Crystal  Symmetry  Case  Theory  Remark  Result
ZnRu₄Mo₃  R3̄m, no. 166  -  HSE  -  average volume per atom 14.2 Å³ per atom
AsOF  P2₁/c, no. 14  -  rev-vdW-DF2  -  formation enthalpy -1.71 eV atom⁻¹
Hf2TlC  P63/mmc  -3% uniaxial strain along [0001]  LDA  -  near-Fermi-level density of states (DOS, window half-width ≈ 0.2 eV) 0.265 states/eV per atom
BiAlSe  Pnma, no. 62  -  WC  -  mh* (harmonic average over directions) 0.220 m0
C4H6Se4  P21/c  -  r²SCAN+SOC  -  near-Fermi-level density of states (DOS, window half-width ≈ 0.4 eV) 0.155 states/eV per atom
FeCrNa₆Si₂C₂O₁₄  Pm, no. 6  +0.75% shear strain between [010] and [100]  r²SCAN+rVV10  not the ground state  magnetic moment per atom 0.31 μ_B/atom
Cd₄Ba₂Si₃GeO₁₄  Pm, no. 6  -  HSE  -  theoretical Eg 4.11 eV
Zr₄C₃P  R3̄m, no. 166  -  r²SCAN  -  average volume per atom 14.4 Å³ per atom